DFT results

[DFT (PBE)] Sn5In2 (C2/m), uniaxial strain ε = -1% along [100]: average volume per atom = 28.1 Å^3/atom